BLYP run on HfNiCuIn (space group F-43m) finished: softest optical mode frequency at q = 0 (negative if unstable) = 114.5 cm⁻¹
LDA run on rhombohedral NiSn2 (space group No. 166), lattice parameters set to AuSn2 values finished: softest optical mode frequency at q = 0 (negative if unstable) = -35.71 cm⁻¹
r²SCAN+rVV10 run on hexagonal HfTe2 (space group No. 186), ε_biax = +2% in the (0001) plane finished: softest optical mode frequency at q = 0 (negative if unstable) = 16.23 cm⁻¹
r²SCAN run on tetragonal CuAu2Zn (space group No. 119) finished: softest optical mode frequency at q = 0 (negative if unstable) = 81.00 cm⁻¹, ρab (phonon-limited, 300 K) = 7.162 μΩ cm, phonon-limited electrical resistivity ρc at 300 K = 6.069 μΩ cm, dimensionless electron–phonon coupling λel-ph = 0.386, electron mean free path at 300 K = 13.10 nm